Calculated properties

Within r2SCAN, La3SbO3 [C2/m] is found to have a mean La on-site force constant of 154 N/m, a mean Sb on-site force constant of 77 N/m and a mean O on-site force constant of 105 N/m.
Li2UBr6 [C2/m] was studied in r2SCAN+U, where its specific isochoric heat capacity cv at T = 298 K equals 0.296 J/(g K).
Holes in Mg₂HgTe₃ [Cc] was studied in HSE06+SOC, where its maximum PF/τ at 300 K equals 7.2 ×10¹⁰ W/(m K² s), its maximum PF/τ at 600 K equals 20 ×10¹⁰ W/(m K² s) and its maximum PF/τ at 900 K equals 32 ×10¹⁰ W/(m K² s).
Within r2SCAN+SOC, electrons in Ca₆PtO₈ [Fm-3m] is found to have a thermopower at 900 K for a doping level of 1e+18 cm⁻³ of -701 μV K⁻¹, a thermopower at 900 K for a doping level of 1e+19 cm⁻³ of -503 μV K⁻¹, a thermopower at 900 K for a doping level of 1e+20 cm⁻³ of -306 μV K⁻¹ and a thermopower at 900 K for a doping level of 1e+21 cm⁻³ of -124 μV K⁻¹.
Within r2SCAN+rVV10 and r2SCAN, hexagonal BaBr₂ [P-62m] is found to have an elastic stiffness C11 of 53.2 GPa, an elastic stiffness C12 of 27.5 GPa, an elastic stiffness C13 of 23.8 GPa, an elastic stiffness C33 of 45.6 GPa and an elastic stiffness C44 of 17.4 GPa.
Within r2SCAN, Cs₂HfF₆ [P-3m1] is found to have an ω_max of 582 cm^-1, an average phonon wavenumber of 204 cm^-1, an equivalent Debye temperature for the first phonon frequency moment of 390 K, a widest gap in the phonon density of states of 193 cm^-1, an energy of zero-point lattice vibrations of 37.8 meV/atom and a specific isochoric heat capacity cv at T = 298 K of 0.358 J/(g K).
Within HSE06, Bi2P4O13 [C2/c] is found to have a clamped-ion dielectric permittivity ε(∞) of 3.00, an index of refraction of 1.73, a birefringence of 0.059, a normal-incidence reflectivity from ε∞ of 0.072 and an electronic polarizability of 25.3 Å³ per formula unit.
BeP₂O₆ [C222₁] was studied in r2SCAN, where its powder SHG coefficient equals 0.22 pm/V, its d_max for E(2ω) ∥ E(ω) equals 0.31 pm/V and its Miller's delta equals 0.102 pm/V.
Within r2SCAN, Ba₂Fe₂N₃ [Cmce] is found to have a formation energy of -0.57 eV atom⁻¹.
WRh₃ [P6₃/mmc] (T = 600 K) was studied in r2SCAN, where its percentage ratio of third-order to harmonic forces under classical thermal sampling equals 19, its % of heat-carrying phonon scattering from 4ph processes equals 16 and its 100 × κC/(κP + κC) equals 5.
La3Fe2O10 [C2/m] was studied in r2SCAN+U, where its root-mean-square displacement of lanthanum atoms along a at 298 K equals 0.097 angstrom, its La rms displacement from equilibrium along b, ⟨u_b²⟩^(1/2), at 298 K equals 0.082 angstrom, its u_rms of La along c at 298 K equals 0.087 angstrom, its root-mean-square displacement of iron atoms along a at 298 K equals 0.068 angstrom, its Fe rms displacement from equilibrium along b, ⟨u_b²⟩^(1/2), at 298 K equals 0.069 angstrom and its u_rms of Fe along c at 298 K equals 0.073 angstrom.
Be₂Ge₂As₃P [C2] was studied in r2SCAN, where its max. longitudinal piezo coefficient e equals 0.19 C/m2, its maximum longitudinal piezoelectric coefficient d33* equals 1.2 pC/N, its maximum shear piezoelectric charge constant equals 2.0 pC/N, its absolute hydrostatic piezoelectric constant dh equals 0.4 pC/N, its maximum longitudinal piezoelectric voltage coefficient equals 11.8 mV m/N and its square of the maximum thickness-mode electromechanical coupling factor equals 0.2 %.
Within HSE06+SOC, electrons in Ag₂Al₂SeS₃ [C2] is found to have a thermopower at 600 K for a doping level of 1e+18 cm⁻³ of -392 μV K⁻¹, a thermopower at 600 K for a doping level of 1e+19 cm⁻³ of -203 μV K⁻¹ and a thermopower at 600 K for a doping level of 1e+20 cm⁻³ of -66 μV K⁻¹.
Within r2SCAN, NaNd₂IrO₆ [P2₁/c] (T = 600 K) is found to have a lattice thermal conductivity (kL) of 1.8 W/mK, a lattice contribution to thermal conductivity in the isotopically pure limit of 1.8 W/mK, a lattice thermal conductivity κL for 100 nm grains of 1.5 W/mK, a lattice thermal diffusivity αL of 0.58 mm²/s, a constant-volume volumetric heat capacity ρc_v of 3.01 MJ/(m³ K) and an anharmonic phonon linewidth as a percentage of phonon frequency (weighted by heat capacity) of 6.1.
Within r2SCAN+rVV10, Bi₂Hg₃S₂Cl₈ [C2/m] (T = 300 K) is found to have a κph ∥ a of 0.93 W/mK, a κL along b of 0.84 W/mK and a c-axis lattice thermal conductivity of 0.70 W/mK.
Ho3ScO6 [R-3] (at 300 K) was studied in r2SCAN, where its percentage ratio of third-order to harmonic forces under classical thermal sampling equals 14, its % of heat-carrying phonon scattering from 4ph processes equals 2 and its 100 × κC/(κP + κC) equals 3.
Within r2SCAN, rock-salt ScS [Fm-3m] is found to have a ħΩ_p of 6.7 eV, a square root of the mean-square Fermi velocity of 0.77 ×10⁶ m/s, a logarithmic average phonon frequency ω_log of 16 meV, a root-mean-square phonon energy ħω_2 weighted by electron–phonon coupling of 19 meV, a λ⟨ω²⟩ of 330 meV² and a phonon energy at which the cumulative electron-phonon coupling λ(ω) reaches half its total of 15 meV.
Within HSE06, the Mg 2p3/2 core level of Mg₂PN₃ [Cmc2₁] is found to have a core-level binding energy referenced to the VBM of 48.23 eV.
Within r2SCAN, NiV4S8 [C2/m] (remark: has imaginary modes) is found to have a phonon ω_min (imaginary modes negative) of -293 cm^-1.
Holes in SrMgSn [Pnma] was studied in r2SCAN+SOC (remark: The undoped crystal's own electrons and holes change the coefficient by 10 μV/K or more up to 10¹⁹ per cm³ at 300 K, up to 10²⁰ at 600 K and up to 10²⁰ at 900 K, and the second set's often at heavier doping and lower temperature too. Those values, of which some even have their sign reversed, hang on the overlap, and on giving electrons and holes the same relaxation time. r2SCAN can close a real gap. HSE06 gives these bands no gap), where its thermopower at 300 K for a doping level of 1e+18 cm⁻³ equals -25 μV K⁻¹, its thermopower at 300 K for a doping level of 1e+19 cm⁻³ equals 14 μV K⁻¹, its thermopower at 300 K for a doping level of 1e+20 cm⁻³ equals 66 μV K⁻¹ and its thermopower at 300 K for a doping level of 1e+21 cm⁻³ equals 25 μV K⁻¹.
Within r2SCAN+SOC, electrons in cubic PtBi₂ (remark: The undoped crystal's own electrons and holes change the coefficient by 10 μV/K or more up to 10²¹ per cm³ at 300 K, up to 10²¹ at 600 K and up to 10²¹ at 900 K, and the second set's often at heavier doping and lower temperature too. Those values, of which some even have their sign reversed, hang on the overlap, and on giving electrons and holes the same relaxation time. HSE06 gives these bands no gap) is found to have a thermopower at 900 K for a doping level of 1e+18 cm⁻³ of 3 μV K⁻¹, a thermopower at 900 K for a doping level of 1e+19 cm⁻³ of 3 μV K⁻¹, a thermopower at 900 K for a doping level of 1e+20 cm⁻³ of -1 μV K⁻¹ and a thermopower at 900 K for a doping level of 1e+21 cm⁻³ of -34 μV K⁻¹.
Within HSE06+SOC, electrons in YZnF₅ [C2/c] is found to have a thermopower at 300 K for a doping level of 1e+18 cm⁻³ of -422 μV K⁻¹, a thermopower at 300 K for a doping level of 1e+19 cm⁻³ of -230 μV K⁻¹ and a thermopower at 300 K for a doping level of 1e+20 cm⁻³ of -77 μV K⁻¹.
Within r2SCAN, ZrFeRhAl [F-43m] is found to have a √⟨u²⟩ per Cartesian component for Zr at 298 K of 0.056 angstrom, a √⟨u²⟩ per Cartesian component for Fe at 298 K of 0.064 angstrom, a √⟨u²⟩ per Cartesian component for Rh at 298 K of 0.059 angstrom and a √⟨u²⟩ per Cartesian component for Al at 298 K of 0.069 angstrom.
Within r2SCAN+rVV10, SrGeSe2 [Pmc21] (at 600 K) is found to have a κph ∥ a of 1.6 W/mK, a κL along b of 1.2 W/mK and a c-axis lattice thermal conductivity of 0.83 W/mK.